- Fe2MoO4 (iron molybdenum oxide) (#12): the RPA on a reaction (on r2SCAN's orbitals) V_avg (RPA, vs. Li, lower cutoff 1.5 V) 2.08 V